Formula, Symmetry, Case, Functional, Result
orthorhombic Sc₄InAl₃, "Pmma, no. 51", -, DFT-r2SCAN, mean net atomic charge of Sc from Bader analysis 1.26 e; mean net atomic charge of In from Bader analysis -1.42 e; mean net atomic charge of Al from Bader analysis -1.21 e
rhombohedral PbMn(SeO₄)₂, "R32, no. 155", -, r2SCAN+U, Se–O nearest-neighbor distance 1.65 angstrom; Mn–O nearest-neighbor distance 2.21 angstrom; Pb–O nearest-neighbor distance 2.88 angstrom
NbAs, I41md, -, DFT-r2SCAN, density of states at the Fermi level 0.062 per eV per atom
Ca2LaAgTe4, P2/m, -, r2SCAN+rVV10, dE_g/dP -59.0 meV/GPa; calculated band gap volume deformation potential 2.68 eV; calculated direct-gap volume deformation potential a_V 2.50 eV; bulk modulus 45.5 GPa
monoclinic Co₂Ni₅Pd₂, "C2/m, no. 12", -, DFT-r2SCAN, Co 3d electron count per atom (filled states) 7.7; normalized first moment of the occupied Co 3d projected density of states about E_F -2.91 eV; Ni 3d electron count per atom (filled states) 8.8; normalized first moment of the occupied Ni 3d projected density of states about E_F -2.19 eV; Pd 4d electron count per atom (filled states) 9.3; normalized first moment of the occupied Pd 4d projected density of states about E_F -3.73 eV
tetragonal ThNAt, "P4/nmm, no. 129", -, r2SCAN+rVV10, cell volume per atom 27.4 A^3/atom
monoclinic MgPd₂Au₂, "C2/m, no. 12", -, DFT-r2SCAN, mean net atomic charge of Mg from Bader analysis 1.63 e; mean net atomic charge of Pd from Bader analysis -0.32 e; mean net atomic charge of Au from Bader analysis -0.50 e
orthorhombic SrLaAgTeSe₂, "Cmcm, no. 63", -, r2SCAN+rVV10, average QTAIM atomic volume of Ag 21.6 Å3; average QTAIM atomic volume of Sr 20.7 Å3; average QTAIM atomic volume of La 22.1 Å3; average QTAIM atomic volume of Te 40.7 Å3; average QTAIM atomic volume of Se 37.0 Å3
triclinic Rb₂IClF₆, "P1, no. 1", -, DFT-r2SCAN, energy spacing of the two uppermost valence bands 0.02 eV
cubic NiCuGaAl, "F4̄3m, no. 216", -, DFT-r2SCAN, "CIE 1976 lightness 81; color coordinate a* -1; CIELAB b* (+ yellow, − blue) -2; metric chroma C*_ab 3"
ScTi3Ru4, Pmmm, -, DFT-r2SCAN, "CIE 1976 lightness 81; color coordinate a* 0.00; CIELAB b* (+ yellow, − blue) 0.00; metric chroma C*_ab 0.00"
monoclinic sodium monogermanide (NaGe), "C2/c, no. 15", -, DFT-r2SCAN, average QTAIM atomic volume of Na 10.9 Å3; average QTAIM atomic volume of Ge 38.4 Å3
orthorhombic K₂B₂S₅, "Pnma, no. 62", -, r2SCAN+rVV10, average QTAIM atomic volume of K 21.7 Å3; average QTAIM atomic volume of B 4.5 Å3; average QTAIM atomic volume of S 33.5 Å3
rhombohedral CsKGa₂Br₈, "R3̄, no. 148", -, r2SCAN+rVV10, E_form -1.38 eV/atom
cubic Rh₂ZnIn, "Fm3̄m, no. 225", -, DFT-r2SCAN, average QTAIM atomic volume of Rh 17.2 Å3; average QTAIM atomic volume of Zn 11.3 Å3; average QTAIM atomic volume of In 14.0 Å3
orthorhombic Pd₈ZnSb₂, "Immm, no. 71", 121Sb Mössbauer spectrum, DFT-r2SCAN, Sb IS vs. InSb 1.87 mm/s; quadrupole coupling eQV_zz at the Sb site 1.44 mm/s; antimony electric field gradient (V_zz) -3.28 ×10²¹ V/m²; EFG asymmetry parameter η at the Sb site 0.02
monoclinic SrAu₉Zn₃, "C2/m, no. 12", -, DFT-r2SCAN, partial DOS of Sr 4d states at E_F per eV and Sr atom 0.38; partial DOS of Au 5d states at E_F per eV and Au atom 0.074; partial DOS of Zn 3d states at E_F per eV and Zn atom 0.007
orthorhombic Y₁₁Ru₄In₉, "Cmmm, no. 65", -, DFT-r2SCAN, density of states at the Fermi level 0.47 per eV per atom
trigonal Ti₁₀CSb₆, "P3̄1m, no. 162", -, DFT-r2SCAN, resistivity–mean free path product along the worst axis 36.6 ×10⁻¹⁶ Ω m²
orthorhombic UPu₂S₅, "Pnma, no. 62", -, DFT-r2SCAN, magnetic moment 1.50 μB per atom
triclinic C₁₈H₂₂Br₄Hg₂S₂, "P1̄, no. 2", -, r2SCAN+rVV10, average QTAIM atomic volume of Hg 23.7 Å3; average QTAIM atomic volume of C 10.3 Å3; average QTAIM atomic volume of H 6.6 Å3; average QTAIM atomic volume of S 22.0 Å3; average QTAIM atomic volume of Br 39.0 Å3
CsZr6CI14, Cmce, -, r2SCAN+rVV10, cell volume per atom 33.6 A^3/atom
monoclinic Rb₂NiOs₃O₁₂, "C2, no. 5", -, DFT-r2SCAN, calculated energy band gap 0.00 eV
tetragonal Sr₂Pd₄InSi₃, "P4̄m2, no. 115", -, DFT-r2SCAN, absorptive part of the interband relative permittivity at 0.5 eV 77; absorptive part of the interband relative permittivity at 0.75 eV 49; absorptive part of the interband relative permittivity at 1 eV 36; absorptive part of the interband relative permittivity at 1.25 eV 23; absorptive part of the interband relative permittivity at 1.5 eV 18; absorptive part of the interband relative permittivity at 2 eV 13
triclinic C₈H₈CuF₆N₄Sb, "P1̄, no. 2", -, r2SCAN+rVV10, mean net atomic charge of Cu from Bader analysis 0.82 e; mean net atomic charge of Sb from Bader analysis 3.39 e; mean net atomic charge of C from Bader analysis 0.54 e; mean net atomic charge of N from Bader analysis -1.29 e; mean net atomic charge of H from Bader analysis 0.12 e; mean net atomic charge of F from Bader analysis -0.73 e
Ti4IrS8, C2/m, -, DFT-r2SCAN, absorptive part of the interband relative permittivity at 0.5 eV 37; absorptive part of the interband relative permittivity at 0.75 eV 27; absorptive part of the interband relative permittivity at 1 eV 11; absorptive part of the interband relative permittivity at 1.25 eV 8.6; absorptive part of the interband relative permittivity at 1.5 eV 13; absorptive part of the interband relative permittivity at 2 eV 9.4
tetragonal Hf₂Pd, "I4/mmm, no. 139", -, DFT-r2SCAN, absorptive part of the interband relative permittivity at 3 eV 16; absorptive part of the interband relative permittivity at 5 eV 12
monoclinic Na₅GeAs₃, "P2₁/c, no. 14", -, DFT-r2SCAN, m_e*[010] 0.58 m₀; effective mass of electrons along the ab-plane normal 0.65 m₀; electron effective mass along [100] 5.0 m₀
V3O2F6, P-1, -, r2SCAN+U, density-of-states mass of conduction electrons 4.7 m₀; N_c at 300 K 2.6e+20 cm^-3; splitting between the lowest CB and the next like-spin CB 0.02 eV; separation between the spin-up and spin-down conduction band minima 1.07 eV; hole effective mass m_h* 8.0 m₀; valence band DOS mass 7.7 m₀
orthorhombic SrCu₂Au₁₀, "Fmmm, no. 69", -, DFT-r2SCAN, "CIE 1976 lightness 82; color coordinate a* 3; CIELAB b* (+ yellow, − blue) 10; metric chroma C*_ab 11"
tetragonal CaPd₈Al₄, "I4/mmm, no. 139", -, DFT-r2SCAN, E_form -0.78 eV/atom
antifluorite distrontium silicide, -, -, DFT-r2SCAN, Si 3p electron count per atom (filled states) 4.5; centre of gravity of the occupied Si 3p states with respect to the top of the valence band -0.63 eV